Computed values

GaAs (F-43m), Sn on Ga's site at the As core of the perfect 60° dislocation, Burgers vector 1/2⟨110⟩, line along ⟨110⟩, glide plane (111), core structure: glide set, with a 5/7 ring and a single period, one defect per 16.0 Å of line by dielectric-dependent r²SCAN hybrid on r²SCAN geometries (remark: the same calculation in r2SCAN missed its lab check in Si; includes the potential of a charged line, which depends on the cell) => E_b to the dislocation (q = +1, E_b > 0 attractive) 0.28 eV
a-InGaZnO (In:Ga:Zn = 3:1:1), O atom (bonded to 1 In, 2 Ga and 1 Zn at 1.90 to 2.31 Å), non-defective cell, melt-quench realization 6 by HSE06 on r²SCAN geometries (remark: such values missed their lab check; a learned potential made the glass) => C_Q (e²qQ/h) of ¹⁷O 3.54 MHz
amorphous In-Ga-Zn oxide (In:Ga:Zn = 1:4:1), H atom (of a hydroxyl; nearest O at 1.008 and 1.56 Å; its O has Ga at 1.83 Å (which has 4 O), Zn at 2.01 Å (5 O)) at interstitial H (charge +1; as a hydroxyl; nearest metals Ga at 2.3 Å, Ga at 2.4 Å, Zn at 2.5 Å, Zn at 2.6 Å and Ga at 3.1 Å) by r²SCAN (remark: such values missed their lab check, which had only other elements; a learned potential made the glass) => nuclear quadrupole coupling constant C_Q of ²H 0.168 MHz, asymmetry η_Q of the quadrupole coupling tensor 0.18
Ti diffusion along the Σ11 (113)[1-10] symmetric tilt grain boundary in fcc Cu by RPBE (remark: the same calculation in r2SCAN missed its lab check) => energy of substitutional Ti relative to the lowest-energy Ti configuration there 0.00 eV, relative energy of the substitutional Ti–vacancy pair on Cu sites, referenced to the most stable Ti state there 0.65 eV
amorphous In-Ga-Zn oxide (In:Ga:Zn = 1:1:2), O atom (neighbours Ga at 1.97 Å (which has 4 O), Ga at 1.98 Å (4 O), Zn at 1.99 Å (4 O), In at 2.31 Å (5 O); 1.99 Å from the defect) at an O vacancy (charge +2; the missing O was bonded to 1 Ga and 3 Zn; nearest metals Zn at 1.7 Å, Zn at 2.4 Å, Ga at 2.4 Å, Zn at 3.0 Å and Ga at 3.3 Å) by r²SCAN ΔSCF (remark: not checked against measurements; a learned potential made the glass; includes a lasting rearrangement of the glass; without the cell's charged background, about 0.2 eV higher per unit of positive charge) => core-electron binding energy shift ΔCEBE of O 1s from the O mean in the defect-free film 0.49 eV
cadmium telluride, Cd-site Hf, charge +2, atom: Te with 1 Hf at 2.75 Å and 3 Cd at 2.98 to 2.99 Å, 2.8 Å from the defect by PBEsol ΔSCF on r²SCAN geometries (remark: such values missed their lab check, which had only other elements) => Te 3d core-level binding energy shift from the defect-free crystal 0.72 eV
cleavage of the Al–P bond by H₃PO₄ in water for the AlCl₂(H₂O)-PH₂ cluster model of AlP, 3 additional explicit waters, etchant concentration 1 mol/L, via initial coordination of the entering group to the metal by LC-ωPBE-D3(BJ)/SMD//B3LYP-D4 (remark: this method missed its lab check; includes the metal's uptake of water; the metal may hold too few waters) => ΔG of the product complex vs. separated reactants (25 °C) -113.5 kJ/mol
bare (0001) face of beta-Si₃N₄, C atom (in C2H5Ga; bonded to 3 H and C) of reacted GaEt3 (split into C2H5Ga (on N) and 2 × C2H5 (on Si)), adsorption density 0.67 nm⁻² by r²SCAN+rVV10 (remark: the surface is metastable, as it has a lower form; other products may be lower) => minimum C–H bond length 1.09 Å, maximum C–H bond length 1.16 Å, carbon–carbon bond length 1.51 Å, height above the topmost non-hydrogen atom of the adsorbate-free surface 1.9 Å
interstitial H near the interface of SiO2 on Si(001) (model 3), 1.3 Å into the amorphous SiO2 from interface 1, bonded to 1 Si at charge +1, bonded to 1 Si at charge -1 by HSE (remark: one site in one model; its rebonding leaves an atom further out short of a bond; the H stays a proton, with its electrons on the stack's own atoms) => net spin magnetic moment in charge state 0 1 Bohr magnetons, shortest bond length of the H atom, to O, charge state 0 0.962 Å, IAO charge of the H atom, charge state 0 0.40 e, max. Hirshfeld spin per atom (Si, q = 0) 0.49 Bohr magnetons
amorphous SiO₂ film on amorphous InGaZnO₄, added F atom (bonded to 1 Ga at 1.97 Å, 1 Zn at 2.14 Å and 1 In at 2.21 Å; 3.0 Å into the amorphous InGaZnO4 from the interface) at an O vacancy with added H and F (charge +2; 2.9 Å into the amorphous InGaZnO4 from the interface) in a stack by r²SCAN ΔSCF on HSE06 geometries (remark: atoms' shifts narrowly missed their lab check; one small model of the interface; includes a wider rearrangement of the stack) => F 1s core-level binding energy referenced to the a-InGaZnO₄ VBM (calibrated against one experimental line) 684.08 eV
single CuInP₂S₆-type layer of CuBiP₂S₆, uniform polarization reversal at fixed lattice, at the transition state by r²SCAN+rVV10 (remark: not checked against measurements) => shortest bismuth–sulfur distance for 6-coordinate bismuth 2.76 Å, longest Bi–S bond distance at the 6-coordinate Bi site 2.90 Å, shortest copper–sulfur distance for 6-coordinate copper 2.30 Å, longest Cu–S bond distance at the 6-coordinate Cu site 3.31 Å
monoclinic HfO2 (P21/c), C on O's site next to Ta on Hf's site, charge +2, spin 1/2, on the O site with 3 Hf at a mean 2.08 Å, about C1 symmetry, nucleus: Hf with 6 O at 2.06 to 2.24 Å and 1 C at 2.28 Å, 2.28 Å from the atom with the most spin by HSE => spin-up minus spin-down electron count in the atom's Voronoi cell 0.006 electrons, N_d↑ − N_d↓ in the atom's PAW sphere 0.003 electrons
beta-gallia (C2/m), Hf–vacancy complex (Hf_Ga–V_O), occupying the Ga(6 O, mean 2.00 Å) and O(4 Ga, mean 2.01 Å) sites, net magnetization 1 μB in charge state +2 and 0 μB in charge state +1, metastable configuration in charge states +2 and +1 by HSE (remark: one charge is never the lowest (negative U); the pair isn't bound at some charges) => (+2/+1) level relative to the valence band maximum 2.28 eV, (+2/+1) level's depth below the conduction band minimum 1.93 eV
IGZO (P2/m), N–Sn complex (N_O–Sn_In), cation-ordered cell, In site with 6 O neighbours (mean In–O 2.19 Å), O site with 1 Ga + 3 In neighbours (mean 2.15 Å), total moment 1 μB at q = +3 and 2 μB at q = +2, metastable configuration at q = +2 by HISS (remark: it has rearranged away from the named sites; one charge is never the lowest (negative U); the pair isn't bound at some charges; from an extrapolated curve; such values missed their lab check) => Franck–Condon relaxation energy in charge state +2 after a vertical transition from charge state +3 1.31 eV
Mg substituting for Al at the coincidence interface of Al-terminated θ-CuAl2(001) with two sheets of graphene, one solute in every 1.08 nm², 3:20 surface cells coincident, 15° twist, graphene lattice strained by 3.5% and -0.4% by RPBE+D4 (remark: the same calculation in r2SCAN missed its lab check; an idealized interface, with no sites tried inside the graphene; its dispersion energy is unsure; its electronic state is unsure) => Rice-Wang cohesion enhancement per segregant atom on the graphene fracture face (negative values indicate embrittlement) 2.34 eV
a-InGaZnO (In:Ga:Zn = 1:3:6), O atom (bonded to 1 Ga and 3 Zn; to 1 In, 1 Ga and 2 Zn without the defect; 3.44 Å from the defect) at interstitial H (charge -1; as a hydroxyl; nearest metals Zn at 2.6 Å, Zn at 2.6 Å, Zn at 2.6 Å, Ga at 2.7 Å and Zn at 2.7 Å) by r²SCAN (remark: not checked against measurements; a learned potential made the glass; metals trap two of the electrons, and in HSE06 such forms are almost never as stable as charge +1; includes a lasting rearrangement of the glass; without the cell's charged background, about 0.2 eV higher per unit of positive charge; with the core hole its sign may differ) => initial-state O 1s core-level binding energy shift relative to the O average in the defect-free film -0.24 eV, initial-state contribution to the O 1s binding energy shift, referenced to the same atom with no defect present -0.45 eV